ωB97M-V//ωB97X-D3(BJ) predicts that gaseous AlMe3(thf) (name: trimethyl(tetrahydrofuran)aluminium) has a C 2p share of the orbital emptied by vertical ionization of 76 %, a Al 3p share of the orbital emptied by vertical ionization of 8 %, a H 1s share of the orbital emptied by vertical ionization of 6 %, a C 2s share of the orbital emptied by vertical ionization of 6 % and a root-mean-square radius of the orbital emptied by vertical ionization of 2.0 Å.
rev-vdW-DF2 predicts that Ru in place of one Pt atom in the top plane of the Pt(111) surface has a height of Ru above the clean surface's top atoms of -0.16 Å, a displacement of Ru from the lattice site of 0.16 Å, a distance from Ru to the nearest Pt of 2.67 Å, a Bader charge of Ru of 0.43 e and a largest displacement of a host atom of 0.04 Å.
HSE06 gives low-density a-InGaZnO<sub>4</sub> (5.53 g/cm³) with interstitial H (model 6 (168 atoms/cell)) (remark: a learned potential made the glass; the activation energy is too high, to judge by measurements) a long-range migration barrier from the deepest site (charge +1) of 1.35 eV.
RPBE//rev-vdW-DF2 predicts that the reaction 3 Mo(PF3)6(g) + SiH3CH3(g) → Mo3Si(s) + 18 PF3(g) + H2(g) + CH4(g) (remark: this method missed its lab check, putting depositions too far uphill) has an electronic reaction energy of 3.97 eV, a reaction free energy with each gas at 1 bar (200 °C) of -9.63 eV, a reaction free energy with each gas at 1 bar (300 °C) of -12.19 eV and a reaction free energy with each gas at 1 bar (400 °C) of -14.71 eV.
HSE06//r2SCAN+rVV10 predicts that the removal of one surface atom as H2O(g) on amorphous HfO<sub>2</sub>, initial OH coverage 6.7 nm⁻², adsorbed HCl amount 1.7 nm⁻² (lateral cell area of 1.20 nm²) (remark: not checked against measurements; an upper bound; one patch of a glass that a learned potential made) has a removal energy (at the easiest site found, with any ligands taken from the surface) of 0.83 eV.
r2SCAN-D4//ωB97X-D3(BJ) predicts that the gas-phase dissociative electron attachment e⁻ + TiCl4(NMe3) → TiCl3(NMe3) + Cl⁻ (remark: not checked against measurements) has a thermochemical threshold energy at 0 K of -0.16 eV.
ωB97M-V//ωB97X-D3(BJ) predicts that the gas-phase dissociative electron attachment e⁻ + NbO(OMe)2 → Nb(OMe)2 + O⁻ (remark: not checked against measurements) has a thermochemical threshold energy at 0 K of 5.66 eV.
HSE06 on r2SCAN geometries gives a Ga atom (bonded to 5 O at 1.87 to 2.08 Å) in amorphous In-Ga-Zn oxide (In:Ga:Zn = 3:2:1) (defect-free, quenched sample 1) (remark: such values missed their lab check; a learned potential made the glass; the sign means little, as η is near 1) a quadrupole coupling C_Q of ⁷¹Ga of -3.2 MHz.
r2SCAN+rVV10 gives the (10-10) face of β-Si<sub>3</sub>N<sub>4</sub>, initially adsorbate-free, following HCl uptake of 0.8 molecules/nm² (lateral cell area of 1.32 nm²) (remark: a rebuilt layer, which a real surface needn't reach; from a provisional projection) a mean ICOHP of the intact back bonds to Si before the modification (surface N bonded to 1 H of the added atoms) of -10.63 eV and a mean ICOHP of the intact back bonds to Si after the modification (surface N bonded to 1 H of the added atoms) of -8.66 eV.
B3LYP-D4/C-PCM with no outer waters predicts that aqueous-phase [CeF4(H2O)4] (dodecahedral, singlet) has a highest harmonic wavenumber of 3839 cm-1.
RPBE ΔSCF on r2SCAN+rVV10 geometries predicts that an O atom (in C9H9O3Ru; bonded to C) of the adsorbed product of the step Ru(dmbd)(CO)3 → C9H9O3Ru* + H* (Ru(dmbd)(CO)3 dissociates at a C-H bond of one of the diene's methyls; dmbd = 2,3-dimethylbutadiene) on Ru(0001)-p(2×2)-O (θ = 1/4, hcp sites) (surface coverage 0.99 nm⁻²) (remark: not checked against measurements; the product may have lower forms) has a core-level O 1s binding-energy shift (relative to O bonded to C in gaseous Ru(dmbd)(CO)3, after adding the adsorbate-free surface's work function) of -0.90 eV.
r²SCAN predicts that interstitial H in amorphous In-Ga oxide (In:Ga = 1:2) (charge -1, as a hydroxyl whose O is bonded to Ga at 2.06 Å, Ga at 2.08 Å, In at 2.23 Å, with the next O 1.45 Å from H) (remark: a learned potential made the glass; this method's wavenumbers just missed their lab check) has a harmonic O-H stretch wavenumber of 2378 cm-1, a O-H bond length of 1.033 Å and a Bader charge of H of 0.62 e.
scalar-relativistic r2SCAN predicts that a pair of neutral Sr and Tc atoms in vacuum (lowest electronic state located, positive if the negative end points away from Tc) has a dipole moment (1.3 Å apart) of 0.32 D, a dipole moment (1.4 Å apart) of -0.17 D, a dipole moment (1.5 Å apart) of -0.76 D, a dipole moment (1.6 Å apart) of -1.42 D, a dipole moment (1.8 Å apart) of -2.76 D and a dipole moment (2 Å apart) of -4.88 D.
CCSD(T)//PBE0-D3(BJ) predicts that the gas-phase reaction Rh(acac)(cod) → Rh(cod) + acac (acac: acetylacetonate, cod: 1,5-cyclooctadiene) (remark: not checked against measurements) has a reaction enthalpy at 298 K of 435.0 kJ/mol.
HSE06+rVV10 on r2SCAN+rVV10 geometries gives single Mo atom on freestanding 1H-phase MoSe<sub>2</sub> monolayer with two Se vacancies on opposite faces at nearest sites (landing site, 79 atoms in the sheet supercell) a highest filled level relative to the vacuum (on the atom's side) of -5.28 eV and a lowest empty level relative to the vacuum (on the atom's side) of -4.11 eV.
PBEsol predicts that wurtzite-structure ZnO with 16.7% of its cation sites occupied by Mg ((0001) film with ε<sub>xx</sub> = ε<sub>yy</sub> = 0% in the film plane, one Zn<sub>40</sub>Mg<sub>8</sub>O<sub>48</sub> SQS supercell, all dipoles reversed together via the layered hexagonal structure) (remark: not checked against measurements) has a switching barrier of 221.4 meV per formula unit and an energy of the reversed state relative to the start, with the dopants left in place of -0.1 meV per formula unit.
r2SCAN ΔSCF on r2SCAN+rVV10 geometries gives a surface Mg atom (bonded to 5 O, and to Cl of the adsorbate; 0.2 Å above the adsorbate-free surface's top heavy atom) beside reacted HCl (split into Cl (on Mg) and H (on O)) on bare MgO(100) surface (surface coverage 0.71 nm⁻²) (remark: its lab check passed, but had no case like this; its calibration, in a metal, may not carry over; other products may be lower) a core-level Mg 2p3/2 binding energy (from the vacuum level of the adsorbate-free surface, calibrated to one measured line) of 53.85 eV.
r2SCAN+rVV10 gives ZrO<sub>2</sub>:Gd (Pca2₁, 6.25% cation-site substitution, 1.56% of O sites vacant for charge balance) ((001) layer biaxially strained by +1%, one Zr<sub>30</sub>Gd<sub>2</sub>O<sub>63</sub> quasirandom cell, no configurational averaging) a density of 6.041 g/cm³ and an effective polar phonon frequency of 282 cm-1.
LAK on r2SCAN geometries gives an H atom (neighbours Ga at 1.67 Å (which has 3 O), Zn at 1.77 Å (3 O); nearest O at 2.66 and 2.71 Å) at an O vacancy holding one H (charge -1; as H on metal; the missing O was bonded to 1 In, 1 Ga and 2 Zn; nearest metals Ga at 1.9 Å, Zn at 2.0 Å, Zn at 2.3 Å, In at 2.9 Å and Zn at 3.5 Å) in non-crystalline In–Ga–Zn oxide with [In]:[Ga]:[Zn] = 1:3:6 (remark: such values missed their lab check, which had only other elements; a learned potential made the glass; it may ionize in a larger cell; metals trap two of the electrons, and in HSE06 such forms are almost never as stable as charge +1) a quadrupole coupling C_Q of ²H of 0.057 MHz and a field-gradient asymmetry η of 0.55.
PBE0-D3(BJ)//ωB97X-D3(BJ) predicts that dissociative electron ionisation of isolated Fe(C<sub>2</sub>H<sub>4</sub>)(CO)<sub>3</sub> (products: Fe(C<sub>2</sub>H<sub>4</sub>)(CO)<sub>2</sub>, CO⁺, 2 e⁻) (remark: not checked against measurements; a ground state's spin is unsure) has a thermochemical threshold energy at 0 K of 15.15 eV.
transition-state theory on r2SCAN+rVV10 gives the etch step (*Ge)(*Si)(*SiH)SiH + HCl(g) → (*Si)(*SiH)SiHCl + *GeH (HCl breaking the Si-Ge back bond; Ge in place of one of the site's Si neighbours) on Si(100)-(2×1), with one H on each dimer atom (1.18 nm² cell) (remark: this method missed its lab check on barriers; a lower path may exist) a log10 of the rate of crossing the barrier in s⁻¹ (from the gas at 1 Torr, per free site, 25 °C) of -16.7, a log10 of the rate of crossing the barrier in s⁻¹ (from the gas at 1 Torr, per free site, 250 °C) of -8.2, a log10 of the rate of crossing the barrier in s⁻¹ (from the gas at 1 Torr, per free site, 600 °C) of -3.5, a log10 of the rate constant of crossing the barrier in s⁻¹ (from the adsorbed state, 25 °C) of -10.0 and a log10 of the rate constant of crossing the barrier in s⁻¹ (from the adsorbed state, 250 °C) of -0.6.
r²SCAN predicts that O trapped at a vacancy of N in TiN [Fm-3m] (remark: not checked against measurements) has a log10 of the vacancies per host atom needed to trap half of the O (100 °C) of -90.8, a log10 of the vacancies per host atom needed to trap half of the O (400 °C) of -50.6 and a log10 of the vacancies per host atom needed to trap half of the O (800 °C) of -32.0.
dielectric-dependent r2SCAN hybrid on r2SCAN geometries gives the 30° Shockley partial dislocation in cubic zinc selenide [F-43m, no. 216] (Burgers vector 1/6⟨112⟩, line along ⟨110⟩, glide plane (111), core structure: glide set, unreconstructed, dipole array with cores 19 Å apart) (remark: the same calculation in HSE06 missed its lab check) a highest filled level above the bulk valence band (over both cores, with a bulk gap of 2.83 eV) of 0.81 eV and a lowest empty level above the bulk valence band (over both cores, with a bulk gap of 2.83 eV) of 2.70 eV.
r2SCAN ΔSCF on r2SCAN+rVV10 geometries predicts that an In atom (in Cl2In; bonded to 2 Cl, and to 3 Ir of the surface) of reacted InCl3 (split into Cl2In (on Ir) and Cl (on Ir)) on pristine Ir(111) (surface coverage 0.98 nm⁻²) (remark: its lab check passed, but had no case like this; its calibration, in a metal, may not carry over; other products may be lower) has a core-level In 3d5/2 binding energy (from the Fermi level, calibrated to one measured line) of 443.95 eV.
RPBE predicts that a single Co adatom at a close-packed step of Cu(100) (remark: the same calculation in r2SCAN+rVV10 missed its lab check on barriers) has a hopping barrier on the upper terrace of 0.574 eV, a hopping barrier along the step's foot of 0.349 eV, a barrier for descending the step by a hop, from its upper edge of 0.850 eV, a Ehrlich-Schwoebel barrier by a hop (descent saddle less terrace saddle) of 0.331 eV, a barrier for descending the step by exchange, from its upper edge of 0.462 eV and a Ehrlich-Schwoebel barrier by exchange (descent saddle less terrace saddle) of -0.057 eV.
r2SCAN+rVV10 predicts that a free-standing (011) slab of monoclinic (P21/c) Hf<sub>0.5</sub>Zr<sub>0.5</sub>O<sub>2</sub> with 8 cation layers (alternate-plane Hf/Zr ordering, ε<sub>biaxial</sub> = -3%, bare surfaces) (remark: this method missed its lab check) has a change from the bulk in the spacing between cation layers 1 and 2 (counted from the face with the higher vacuum level) of -7.2 %, a change from the bulk in the spacing between cation layers 2 and 3 (counted from the face with the higher vacuum level) of 0.2 %, a change from the bulk in the spacing between cation layers 3 and 4 (counted from the face with the higher vacuum level) of 1.3 %, a change from the bulk in the spacing between cation layers 4 and 5 (counted from the face with the higher vacuum level) of -0.1 %, a change from the bulk in the spacing between cation layers 5 and 6 (counted from the face with the higher vacuum level) of 1.1 % and a change from the bulk in the spacing between cation layers 6 and 7 (counted from the face with the higher vacuum level) of -0.1 %.
rev-vdW-DF2 predicts that the cubic scandium trialuminide(210) surface [Pm-3m, no. 221] (outer planes as cut: AlSc/Al2/AlSc/Al2 at depths of 0.0/0.9/1.8/2.7 Å) (remark: not checked against measurements) has a work function of 3.4 eV.
r²SCAN gives InP [F-43m] (under a constant hydrostatic pressure of 8 GPa, in tension along [111], other stresses relaxed, stress and strain counted from the hydrostatic state) (remark: not checked against measurements) an ideal tensile strength (first peak of the true stress) of 22.6 GPa and an engineering tensile strain at the peak stress of 23.8 %.
r2SCAN+rVV10 gives a regular Si-O bond near the interface of amorphous SiO2 on amorphous InGaZnO4 (model 2) (0.8 Å into the amorphous SiO2 from interface 2, total charge 0, reaction: Si-O + H2 → Si-H + H-O) (remark: one path at one site in one model; not checked against measurements) an energy of the initial state relative to the neutral site alone and H2 in the gas of 0.08 eV and an energy of the final state relative to the neutral site alone and H2 in the gas of 1.57 eV.
B2GP-PLYP-D3(BJ)//ωB97X-D3(BJ) predicts that gaseous TaFCl (name: chlorofluorotantalum) (remark: not checked against measurements; a ground state's spin is unsure) has a vertical ionization energy of 8.22 eV, an adiabatic ionization energy of 7.87 eV, a vertical electron affinity of 1.45 eV, an adiabatic electron affinity of 1.47 eV and an anion vertical detachment energy of 1.53 eV.
CCSD(T)//ωB97X-D3(BJ) gives gaseous AlOCl (name: chlorooxoaluminium) (remark: not checked against measurements) a vertical ionization energy of 10.31 eV, an adiabatic ionization energy of 10.03 eV, a vertical electron affinity of 0.93 eV, an adiabatic electron affinity of 1.66 eV and an anion vertical detachment energy of 2.41 eV.
r2SCAN+rVV10 gives the polar Pca2₁ phase of HfO<sub>2</sub> with 12.5 cat.% Te (fully relaxed at zero stress, one Hf<sub>28</sub>Te<sub>4</sub>O<sub>64</sub> special quasirandom structure, uniform switching path that exchanges the polar and spacer layers) a mean travel of the anions relative to the cations of 0.527 Å and an effective charge of an anion over its travel of -1.75 e.